DFT results

calcium lithium phosphide (CaLiP) in P6_3/mmc, hexagonal by r²SCAN -> average electron effective mass 0.52 m₀
KLi2LaBi2 in P-3m1 by HSE06 -> average electron effective mass 0.67 m₀
PtN2 in Pa-3, -1.5% biaxial strain in the (111) plane, other dimensions held by N12 (remark: doubtful) -> average electron effective mass 0.76 m₀
C10H7P3 in P-1, triclinic by r²SCAN+rVV10 -> average electron effective mass 0.96 m₀
HfO2 in P42/nmc, -1.6% uniaxial strain along [110] by PBEsol -> average electron effective mass 0.83 m₀
Pb4CdS4Te in I4/m, +0.5% uniaxial strain along [100] by r²SCAN -> average electron effective mass 0.24 m₀
Sc2VAsO8 in Amm2 by r²SCAN (remark: doubtful) -> average electron effective mass 2.02 m₀
NaInP in P-1 by LDA (remark: doubtful: the gap is so narrow that the bands may be inverted) -> average electron effective mass 0.28 m₀
C7H9N in Fdd2, orthorhombic by r²SCAN+D3(BJ) (remark: doubtful) -> average electron effective mass 2.71 m₀
In2Al3As3P2 in Imm2, orthorhombic by PBEsol -> average electron effective mass 0.12 m₀
Sn3SiS4Se4 in P2/m, monoclinic, in the Sn3GeS4Se4 lattice by rev-vdW-DF2 -> average electron effective mass 0.34 m₀
Bi2InGaC2O2 in P3m1, trigonal by WC (remark: doubtful) -> average electron effective mass 0.19 m₀
BaTa2Sb2O11 in Cm, monoclinic by PBEsol -> average electron effective mass 0.53 m₀
Al2GeS in I-42d, tetragonal by TASK -> average electron effective mass 0.31 m₀
cobalt indium titanium oxide (CoIn2TiO6) in R3, rhombohedral by r²SCAN (remark: doubtful) -> average electron effective mass 0.68 m₀
silver aluminum titanium selenide (AgAlTiSe4) in I-4, tetragonal, in the AgAlSnSe4 lattice by SCAN -> average electron effective mass 1.03 m₀
K3AsS4 (potassium tetrathioarsenate) in I-43m, cubic by r²SCAN+D3(BJ)-ATM -> average electron effective mass 0.74 m₀
magnesium cadmium oxide (Mg3CdO4) in R-3m, rhombohedral by PBEsol -> average electron effective mass 0.36 m₀
H2CdF4 in C2/m, monoclinic, under an applied pressure of 7.5 GPa by PBEsol -> average electron effective mass 0.47 m₀
SrTa2P2O11 in Cm, monoclinic by PBEsol -> average electron effective mass 0.90 m₀
ZrSHCl in R3m by rev-vdW-DF2 -> average electron effective mass 0.94 m₀
Zn4TeSSe2 in Cm by r²SCAN -> average electron effective mass 0.15 m₀
C7H4NiO2S7 in C2/c, monoclinic, under an applied pressure of 4 GPa by r²SCAN+D3(BJ) -> average electron effective mass 2.25 m₀
SnPt2S3Se3 in P3m1, trigonal by r²SCAN -> average electron effective mass 0.50 m₀